DFT results

* Ni$_{7}$Pt$_{3}$ (C2/m), (110) surface plane, d$_{slab}$ = 14.0 Å: PBEsol total magnetic moment per atom 0.6 μB/atom
* Zn$_{3}$BeSeTe$_{3}$ (Cm), (010) surface plane, d$_{slab}$ = 10.3 Å: SevenNet-l3i5 (machine-learned potential) γ$_{surf}$ 0.2 J m-2
* ZnCoHfSc (P4mm), (110) surface plane, d$_{slab}$ = 9.0 Å: r2SCAN average nearest-neighbor distance ⟨d$_{NN}$⟩ 2.666 angstrom, distance between the top and bottom atomic planes of the slab 7.045 angstrom, shortest interatomic distance 2.508 angstrom
* CoIr$_{2}$ (C2/m): HSE06 total magnetic moment per atom 0.9 μB/atom
* Bi$_{6}$Sb$_{3}$AsSe$_{4}$ (P1): PBEsol mean atomic volume 30 Å^3/atom
* Sn$_{3}$Y$_{5}$ (I4/mcm), (101) surface plane, d$_{slab}$ = 5.4 Å: PBEsol γ$_{surf}$ 1.1 J m-2
* RhLaPF (P4/nmm), (100) surface plane, d$_{slab}$ = 9.7 Å: PBEsol γ$_{surf}$ 1.2 J m-2
* Ga$_{2}$Se$_{2}$Te (I4$_{1}$md): HSE06 theoretical widest band gap in the vicinity of the Fermi level 2.622 eV, theoretical energy gap between occupied and unoccupied states 2.622 eV
* InTl$_{4}$Br$_{5}$ (I4/m), (100) surface plane, d$_{slab}$ = 5.2 Å: HSE06 theoretical direct gap E$_{g}$,dir 3.281 eV
* NaK$_{3}$P$_{2}$O$_{6}$F$_{2}$ (P$\bar{3}$m1), neutral interstitial Li atom, 28 atoms/cell: r2SCAN theoretical widest band gap in the vicinity of the Fermi level 4.813 eV, theoretical energy gap between occupied and unoccupied states 0.000 eV
* NiCoGe (Pmc2$_{1}$), (100) surface plane, d$_{slab}$ = 9.4 Å: r²SCAN+rVV10 E$_{vac}$ − E$_{F}$ 4.8 eV
* InGa6As4Sb3 (P1), neutral Sb-on-Ga antisite (site 2 of 6), 28-atom cell: r2SCAN net spin magnetization integrated over the cell 0.000 μB, highest spin moment of any atom 0.000 μB
* Nb8Ir (Fmmm): LDA theoretical bandgap energy 0.0 eV
* Sc6BiSe3 (P21/m): PBEsol cell length a 11.10 angstrom, b 3.844 angstrom, c-axis length 11.39 angstrom, mass density 5.434 g/cc, average nearest-neighbor distance ⟨d$_{NN}$⟩ 2.658 angstrom, interaxial angle β in the conventional cell 115.9 °
* Ir$_{5}$Sc$_{4}$Y (P4/mmm): PBEsol (remark: without LO-TO splitting) highest optical phonon frequency at Γ 335 cm-1
* Al$_{4}$CuNiPt$_{2}$ (P4mm): PBEsol average DOS within approximately ±0.4 eV of the Fermi level 0.325 states/eV per atom
* Lu4Se3S (Pm-3m): r2SCAN bulk modulus B$_{0}$ 97 GPa
* PdRb$_{2}$BrCl$_{2}$I (Amm2): HSE06 Θ$_{D}$ (elastic) 127.8 K
* Zr$_{6}$Hf$_{3}$N (Cmc2$_{1}$), C substitutional on N, on 1 of 4 sublattice sites: HSE06 average DOS within approximately ±0.4 eV of the Fermi level 0.537 states/eV per atom
* Ti$_{5}$Te$_{8}$ (C2/m), neutral Ti vacancy (8-fold site), 26 atoms/cell: r2SCAN average nearest-neighbor outward relaxation at the defect site 0.001 angstrom, largest displacement magnitude among host-lattice atoms 0.124 angstrom
* Pt$_{10}$TiZr (C2/m): r2SCAN mass density 18.50 g/cc, average nearest-neighbor distance ⟨d$_{NN}$⟩ 2.738 angstrom, cell length a 7.858 angstrom, b 8.020 angstrom, c-axis length 6.266 angstrom, interaxial angle β in the conventional cell 108.2 °
* CN (Pnnm), (010) surface plane, d$_{slab}$ = 13.2 Å: TASK (remark: doubtful) E$_{vac}$ − E$_{F}$ 4.1 eV
* Cu$_{2}$AuLa, (11$\bar{2}$0)-oriented film, roughly 9 angstroms thick, using the ordered phase's crystallographic axes: EV93 average DOS within approximately ±0.2 eV of the Fermi level 0.618 states/eV per atom
* Pt$_{3}$MnO$_{8}$, Cr substitutional on Pt in a sheet, on 1 of 9 sublattice sites: HSE06 theoretical energy gap between occupied and unoccupied states 1.499 eV, net spin magnetization integrated over the cell 11 μB, highest spin moment of any atom 2.898 μB
* ScRhCu2 (P4/mmm): r2SCAN cell length a 3.708 angstrom, c-axis length 4.054 angstrom
* Ti$_{4}$N$_{4}$SO (Cm): LDA hole effective mass (harmonic mean over directions) 3.068 mₑ
* TiHfSc$_{4}$O$_{10}$ (Cm), neutral Sc vacancy (site 3 of 4), 48 atoms/cell: r2SCAN net spin magnetization integrated over the cell 3 μB, highest spin moment of any atom 0.756 μB
* Zn$_{4}$PdHf (P4/mmm): r²SCAN+SOC average DOS within approximately ±0.2 eV of the Fermi level 0.431 states/eV per atom
* K2MnH6 (Fm-3m): LDA mean atomic volume 13 Å^3/atom
* Co$_{3}$Mo$_{2}$Nb$_{2}$ (P3m1): PET-OMat-S (machine-learned potential) Hill-averaged shear modulus G$_{H}$ 105.6 GPa, VRH-averaged elastic modulus E 270.6 GPa, highest phonon frequency at q = 0 for the cell used in the calculation 354.0 cm-1, enthalpy of mixing ΔH$_{mix}$ from the P6/mmm end members Mo$_{4}$Co$_{3}$ and Nb$_{4}$Co$_{3}$ 8.202 meV/atom, polycrystalline Poisson's ratio ν (Hill average) 0.281, speed of sound (longitudinal, polycrystalline) 6.087 km/s
* PtRu$_{2}$Sc$_{3}$ (P$\bar{3}$m1): r2SCAN cell length a 4.546 angstrom, c-axis length 11.13 angstrom
* Sr$_{2}$B$_{4}$SnPbS$_{12}$ (P$\bar{1}$): SevenNet-l3i5+D3(BJ) (machine-learned potential) mean atomic volume 22 Å^3/atom